Computed values

According to rev-vdW-DF2, Rh(CH2CHCH2)3* on Rh(211) (remark: some starts fell apart, so it may be short-lived) has a zero-point energy change on adsorption of -0.17 eV, a net Bader charge on the adsorbate of -0.33 e, a work function change on adsorption (one adsorbate per 1.78 nm²) of -0.69 eV and a highest harmonic wavenumber of the adsorbate of 3054 cm-1.
At the PBE0-D3(BJ) level, the gas-phase reaction Sr(OiPr)2 → Sr(OiPr) + OiPr shows a Sr-O distance to the leaving ligand in the reactant of 2.152 Å, a total Wiberg-Mayer bond order to the leaving ligand of 0.33, a relaxed force constant of the bond that breaks of 199 N/m, a Bader charge on the leaving ligand in the reactant of -0.82 e and an electronic dissociation energy to unrelaxed fragments of 377 kJ/mol.
According to rev-vdW-DF2, the reaction SiH3Cl* → SiH3* + Cl* on Si-terminated hexagonal MoSi2(10-11) (remark: the saddle is mainly another motion than the bond's breaking; further bonds break past the saddle) has a Si-Cl distance in the transition state (breaking bond) of 2.08 Å, a magnitude of the transition state's imaginary frequency (rigid slab) of 74 cm-1, a net Bader charge on the adsorbate in the transition state of -0.04 e and a zero-point correction to the forward barrier of -0.02 eV.
At the B2GP-PLYP-D3(BJ)//ωB97X-D3(BJ) level, the gas-phase dissociative ionization e⁻ + Ru(allyl)Cl(CO)2 → Ru(allyl)Cl(CO)⁺ + CO + 2 e⁻ (remark: not checked against measurements) shows a thermochemical threshold energy at 0 K of 9.67 eV.
At the optB88-vdW//rev-vdW-DF2 level, B–O bond cleavage in adsorbed BO, leaving B* and O*, on θ-CuAl2(001) with Al termination (remark: the same calculation in rev-vdW-DF2 missed its lab check) shows an activation barrier from the adsorbed reactant of 0.77 eV.
According to DFT (r2SCAN), an O atom (bonded to 3 In and 1 Ga; 3.10 Å from the defect) at an O vacancy holding one H (charge -1; as H on metal; the missing O was bonded to 4 In; nearest metals In at 1.9 Å, In at 2.0 Å, In at 2.5 Å, In at 2.7 Å and Ga at 3.6 Å) in amorphous InGaZnO4 of low density (5.53 g/cm³) (remark: not checked against measurements; a learned potential made the glass; metals trap two of the electrons, and in HSE06 such forms are almost never as stable as charge +1; includes a lasting rearrangement of the glass; without the cell's charged background, about 0.2 eV higher per unit of positive charge; with the core hole its sign may differ) has an initial-state O 1s binding-energy shift (relative to its element's mean in the defect-free film) of -0.19 eV and an initial-state O 1s binding-energy shift (relative to the same atom without the defect) of -0.03 eV.
According to r2SCAN+rVV10, the reaction Si-N + NH3 → Si-NH2 + H-N of one molecule with one Si-N bond in a-SiBCN containing 8 at.% H (Si28B24N54C8H10 cell) (at one 1.67 Å bond picked as typical, with the attacked Si bonded to 3 N and 1 C, and the leaving N to 3 Si at angles of 124° and 140° to the bond, at the transition state) (remark: the glass is a bond-switching model; other bonds change too; the attacked bond doesn't fully break) has a Bader charge of the attacked Si of 2.99 e, a Bader charge of the leaving N of -2.20 e, a Bader charge of the molecule's N of -1.50 e and a Bader charge of the transferred H of 0.48 e.
According to DFT (r2SCAN), Sc segregant at the Σ3 (111)[1-10] STGB in bcc Mo (one solute per 0.69 nm² of boundary area) (remark: only its sign was checked against measurements) has a Rice-Wang change in the work of separation per solute atom (negative if embrittling) (solute at its most stable site on either fracture surface) of -1.00 eV and a change in the work of separation per area (solute at its most stable site on either fracture surface) of -0.23 J/m².
According to r2SCAN+rVV10, one NH3 molecule in hybrid organosilica glass (SiCOH) with CH2 substituted for one in four bridging oxygens (simulation cell Si32C16O48H32) (most stable site in a single supercell, center 2.35 Å from the nearest unperturbed host atom, shortest guest–host distance d(H–O) = 2.16 Å, static) (remark: the glass is a bond-switching model) has a harmonic wavenumber of the guest with the glass held still (highest mode) of 3560 cm-1, a harmonic wavenumber of the guest with the glass held still (2nd highest mode) of 3540 cm-1, a harmonic wavenumber of the guest with the glass held still (3rd highest mode) of 3430 cm-1, a harmonic wavenumber of the guest with the glass held still (4th highest mode) of 1650 cm-1, a harmonic wavenumber of the guest with the glass held still (5th highest mode) of 1640 cm-1 and a harmonic wavenumber of the guest with the glass held still (6th highest mode) of 1070 cm-1.
According to transition-state theory on optB88-vdW//r2SCAN+rVV10, the reaction O-H* + Ru(tmm)(CO)3 → O-Ru(CO)3(tmm·H)* (Ru(tmm)(CO)3 = tricarbonyl(trimethylenemethane)ruthenium) at a full inhibitor layer of tris(dimethylamino)(methyl)silane (bound by SiMe(NMe2)3 + H* → SiC5H15N2* + C2H7N; 1.4 per nm²), less one molecule per cell, on a-SiO2 slab with 4.1 surface OH per nm² (1.45 nm² surface unit cell, gas-phase pressure of 10 Pa) (remark: not checked against measurements; one patch of a glass that a learned potential made; the product can fall back, so it assumes a further step that takes 1 s; the slab has a lower form; with estimated vibrations) has a log10 of the net rate per site in s⁻¹, ignoring competing reactions (150 °C) of -1.5, a log10 of the net rate per site in s⁻¹, ignoring competing reactions (250 °C) of -1.6 and a log10 of the net rate per site in s⁻¹, ignoring competing reactions (350 °C) of -3.1.
At the B3LYP-D4/C-PCM level, the first transition state in the aqueous cleavage of the B-F bond of [B(OH)3-F]⁻ by acid hydrolysis with H3O⁺ (3 further explicit waters, etchant at 1 mol/L, dissociative path; at this point: B-F breaks and H transfer) shows a B-F distance (bond to the leaving group) of 1.902 Å and a magnitude of the imaginary frequency of 319 cm-1.
According to PBE0-D3(BJ), the gas-phase reaction Cr(guan)3 → Cr(guan)2 + guan (guan: N,N'-diisopropyl-2-dimethylamidoguanidinato) (remark: not checked against measurements) has a bond dissociation enthalpy at 298 K of 227.0 kJ/mol and a reaction entropy at 298 K and 1 bar of 256 J/(mol K).
According to r2SCAN-D4//ωB97X-D3(BJ), gaseous Zr(NEt2)2⁻ (doublet, anion of: bis(diethylamido)zirconium) has an electronic energy of the quartet relative to the doublet of 0.19 eV.
At the PBEsol (partly with r2SCAN force constants) + T-matrix and Boltzmann transport level, Fe on Si's site in 3C-SiC in F-43m (charge -1, 5 unpaired electrons, no free-carrier scattering, 1e20 defects/cm³) (remark: the same calculation in r2SCAN missed its lab check on dopants that give free carriers; the defect's scattering is probably a little low; leaves out scattering by the defect's spin or reorientation) shows a mean phonon-defect scattering rate (2 THz) of 0.17 ns⁻¹, a mean phonon-defect scattering rate (3 THz) of 1.2 ns⁻¹, a mean phonon-defect scattering rate (4 THz) of 6.6 ns⁻¹, a mean phonon-defect scattering rate (6 THz) of 230 ns⁻¹, a mean phonon-defect scattering rate (8 THz) of 100 ns⁻¹ and a mean phonon-defect scattering rate (12 THz) of 89 ns⁻¹.
At the PBEsol at r2SCAN's lattice level, interstitial O next to interstitial O in diamond cubic Si in Fd-3m (charge 0, Cs symmetry, local vibrational mode: the 3rd highest of 4) shows a harmonic wavenumber (64-site cell, one k-point) of 691 cm-1.
According to DFT (LDA), brookite TiO2:Ba (1 Ba_Ti + 1 V_O per 16 f.u.) (most stable configuration found, fully relaxed cell) (remark: the same calculation in r2SCAN+rVV10 missed its lab check; the rutile cell is partly reconstructed; the rutile cell can't hold a distortion that may lower it; the brookite cell is partly reconstructed; these methods wrongly put other TiO2 phases below rutile; the brookite cell's phonons weren't tested) has an energy relative to the rutile phase of -54.5 meV per formula unit.
At the DD-PBE0 level, an interstitial O2 molecule in a-InGaZnO of composition In:Ga:Zn = 2:1:1 (at a site beside a void where it rests at charge 0 as a triplet O2 molecule, with O bonded to In at 2.61 Å, and O bonded to Zn at 2.30 Å, Fermi level at the conduction band minimum, against O2 gas) (remark: a learned potential made the glass; not checked against measurements, and a related check on crystals missed; without dispersion; one site in one model; includes a lasting rearrangement of the glass) shows a formation energy (charge -1) of 0.24 eV and a formation energy (charge -2) of -0.79 eV.
According to r2SCAN+rVV10, GeCl2 on the hydroxylated (0001) face of alpha-phase Al2O3 bearing 15.3 bridging OH nm⁻² (not dissociated, surface concentration 0.73E14 cm-2) has a deformation energy of the surface of 0.53 eV, a deformation energy of the adsorbate of 0.21 eV, an interaction energy of the deformed adsorbate and surface of -2.30 eV, a nonlocal dispersion term of the adsorption energy of -0.34 eV, a zero-point energy change on adsorption of 0.03 eV and a highest harmonic wavenumber of the adsorbate of 324 cm-1.
At the DFT (LDA) level, wurtzite-type AlN with magnesium substituted on 25% and germanium on 25% of the cation sites (stress-free, Al24Mg12Ge12N48 SQS supercell, one configuration) (remark: the same calculation in r2SCAN+rVV10 missed its lab check) shows an electromechanical coupling kt² of 6.3 %.
At the ωB97M-V//ωB97X-D3(BJ) level, the gas-phase dissociation Pt(MeCp)Me → PtMe + MeCp (remark: not checked against measurements; a ground state's spin is unsure) shows a bond dissociation energy at 0 K of 2.30 eV.
At the DFT (r2SCAN) level, RhHg2 in P4/mmm (r2SCAN structure) shows a product ρλ of resistivity and mean free path (constant mean free path, along a) of 14.4 ×10⁻¹⁶ Ω m², a product ρλ of resistivity and mean free path (constant mean free path, along c) of 18.7 ×10⁻¹⁶ Ω m² and a product ρλ of resistivity and mean free path (constant mean free path, from the conductivity's mean over directions) of 15.6 ×10⁻¹⁶ Ω m².
At the LAK on r2SCAN geometries level, a Zn atom (neighbours O at 1.91, 1.94, 1.99 and 2.00 Å; nearest metal Zn at 2.88 Å; 5.05 Å from the defect) at an O vacancy (charge +1; the missing O was bonded to 4 Zn; nearest metals Zn at 1.9 Å, Zn at 1.9 Å, Zn at 2.0 Å, Zn at 2.1 Å and Zn at 3.5 Å) in amorphous In-Zn oxide (In:Zn = 1:5) (remark: not checked against measurements; a learned potential made the glass; it may ionize in a larger cell; the isotropic part lacks core polarization; this form is never the stable one in HSE06) shows an isotropic ⁶⁷Zn hyperfine coupling of 15.6 MHz, a principal ⁶⁷Zn hyperfine value (smallest in size) of 14.2 MHz, a principal ⁶⁷Zn hyperfine value (middle in size) of 14.8 MHz and a principal ⁶⁷Zn hyperfine value (largest in size) of 17.9 MHz.
According to transition-state theory on r2SCAN+rVV10, tricarbonyl(trimethylenemethane)ruthenium adsorbed on a full inhibitor layer of acetic acid (bound by AcOH + OH* → C2H3O2* + H2O; 5.7 per nm²), less one molecule per cell, on Co native oxide surface model: wurtzite CoO(0001), 5.7 OH/nm², all bridging (1.40 nm² surface unit cell, gas-phase pressure of 10 Pa) (remark: not checked against measurements; with estimated vibrations) has a log10 of the equilibrium fractional coverage by the intact molecule, ignoring reactions (250 °C) of -7.5.
At the hybrid DFT (HSE06) level, a native oxygen interstitial complexed with a native oxygen interstitial (O_i–O_i) in monoclinic zirconia (minimum-energy configuration at every charge state) (remark: not checked against measurements) shows a relaxation volume (charge +2, Fermi level at the valence band top) of 8.6 Å³, a relaxation volume (charge +2, Fermi level at the conduction band bottom) of 7.5 Å³, a slope of the formation energy with tensile biaxial strain in the (001) plane (charge +2, Fermi level at the valence band top) of -65 meV/% and a slope of the formation energy with tensile strain under uniaxial stress along [100] (charge +2, Fermi level at the valence band top) of 0 meV/%.